Computed values

AuGaSiSe4 (I-4) by DFT-PBEsol -> volume 24 Å³/atom
CsMgBeCl5 (P1) by LDA+SOC -> mean electron mass 0.42 m_e
LaCoNiGa5 (Imm2) by DFT-PBEsol -> density of states within about 0.4 eV of the Fermi level 0.425 states/eV per atom, shear modulus (Hill average) 52.69 GPa, Young's modulus (Hill average) 134.7 GPa, highest zone-centre vibration of the computed cell 331.2 cm⁻¹, energy of mixing from LaCo2Ga5 and LaNi2Ga5 in the Immm structure -4.063 meV/atom, Poisson's ratio (Hill average) 0.278
LaNiO2 (P4/mmm), -3% biaxial strain in the (100) plane by DFT-HSE06 -> net moment 0.2 μB/atom